We ran LDA on NiPd [R-3m] (remark: doubtful) and found that its spin polarization near the Fermi level is -71.46 %.
When VHfCN [P4/mmm] is calculated with RPBE (remark: doubtful), the spin polarization near the Fermi level is 15.02 % and the maximum site-projected spin moment is 0.251 μ_B.
When Li4MnCo3O8 [R-3m] (under biaxial strain of -1% in the (0001) plane) is calculated with PBEsol (remark: doubtful: the average over energy may be far from the value at the Fermi level itself, and can even change the other way), the spin polarization near the Fermi level is -64.25 %.
When a nanosheet of FeCoO4 is calculated with LDA (remark: doubtful), the spin polarization near the Fermi level is -67.23 %.
We ran PBE on KMnP2S7 [C2] (remark: doubtful: the average over energy may be far from the value at the Fermi level itself, and can even change the other way) and found that its spin polarization near the Fermi level is 84.72 %.
When CoRuGeSi [P2_1] is calculated with PBE (remark: doubtful: the average over energy may be far from the value at the Fermi level itself, and can even change the other way), the spin polarization near the Fermi level is -19.87 %.
When a nanosheet of TiZrBi2Br2 is calculated with MS2, the spin polarization near the Fermi level is 20.16 % and the maximum site-projected spin moment is 0.427 μ_B.
When AlB2-type ErSi2 (-1% uniaxial strain parallel to [0001]) is calculated with PBEsol, the spin polarization near the Fermi level is -84.09 %, the maximum site-projected spin moment is 2.409 μ_B and the uniaxial stress (tension positive) is -1.091 GPa.
When MnCoPt3Pd3 [P-4m2] is calculated with PBE, the spin polarization near the Fermi level is -24.72 % and the maximum site-projected spin moment is 3.855 μ_B.
We ran r2SCAN on TaVO4 [Cmmm] (under 5 GPa) and found that its spin polarization near the Fermi level is 93.34 % and its maximum site-projected spin moment is 1.770 μ_B.
When γ-Co2SiO4 (+3% equibiaxial strain in (001), other strain components zero) is calculated with PBE, the spin polarization near the Fermi level is -99.71 %, the maximum site-projected spin moment is 2.555 μ_B and the strain energy per atom is 22.57 meV atom⁻¹. Experimentally, unstrained Co2SiO4 (orthorhombic, Pnma) has an ordered moment of 3.3 μB (for Co, 4.2 K).
When Bi2RuAlO6 [P4/mmm] is calculated with PBE, the spin polarization near the Fermi level is -6.78 % and the maximum site-projected spin moment is 0.390 μ_B.
When SmCuSn [P63mc] is calculated with PBEsol, the spin polarization near the Fermi level is 83.03 % and the maximum site-projected spin moment is 5.344 μ_B.
When BaCaMn2Bi4 [P4mm] (under biaxial strain of +2% in the (100) plane) is calculated with PBEsol (remark: not the ground state), the spin polarization near the Fermi level is -19.64 %, the maximum site-projected spin moment is 3.699 μ_B, the strain energy per atom is 4.181 meV atom⁻¹ and the mean in-plane normal stress in the tension-positive convention is 1.205 GPa.
When Pb2HfRuO6 [P4/mmm] (under 9 GPa) is calculated with PBE (remark: doubtful), the spin polarization near the Fermi level is -8.00 %.
When a nanosheet of VS2 is calculated with PW91, the spin polarization near the Fermi level is 0.91 %.
When KLaRu2O6 [P4/mmm] is calculated with vdW-DF-cx (remark: doubtful), the spin polarization near the Fermi level is 11.16 % and the maximum site-projected spin moment is 0.248 μ_B.
When Bi2RuFeO6 [R3] is calculated with PBEsol (remark: doubtful), the spin polarization near the Fermi level is 21.79 %.
When Mn2FeNi3 [Pmmm] is calculated with PBEsol, the spin polarization near the Fermi level is -23.05 % and the maximum site-projected spin moment is 3.269 μ_B.
When CrFeBSb [Pmn2_1] is calculated with PBE, the spin polarization near the Fermi level is 3.12 % and the maximum site-projected spin moment is 2.143 μ_B.
We ran PBE on Sr2RuSnO6 [P4/mmm] (at 8 GPa) (remark: not the ground state; doubtful) and found that its spin polarization near the Fermi level is -4.30 % and its maximum site-projected spin moment is 1.180 μ_B.
We ran PBEsol on CoFe [Cmmm] (-1% uniaxial strain parallel to [001]) and found that its spin polarization near the Fermi level is -64.67 %, its maximum site-projected spin moment is 2.522 μ_B and its uniaxial stress (tension positive) is -2.584 GPa. In experiments on unstrained CoFe (ordered CsCl type, Pm-3m), the ordered moment is 3.05 μB (for Fe, approximate).
When CoSi2 [P4/mmm] is calculated with PBEsol (remark: doubtful), the spin polarization near the Fermi level is -19.03 %.
When Ba3TaRu2O9 [P4/mmm] is calculated with PBE (remark: not the ground state), the spin polarization near the Fermi level is -24.30 %.